Calculated properties

With GGA-PBEsol, we obtain for interstitial He in cubic BAs in F-43m (in the lowest form on its migration path) (remark: not checked against measurements) a diagonal component of the isotropic elastic dipole tensor, P11 = P22 = P33 (charge state 0, positive for lattice expansion) of 4.0 eV. With r2SCAN+rVV10, we obtain for a vacant O site near the interface between SiO2 and relaxed Si0.5Ge0.5(001) (0.1 Å into the Si0.5Ge0.5 from interface 1, total charge 0, reaction: Si-Si + H2 → Si-H + H-Si) (remark: one path at one site in one model; not checked against measurements) an apparent activation energy relative to the separated neutral site and gas-phase H2 of 2.11 eV and an EFS relative to neutral site + H2(g) of 0.40 eV.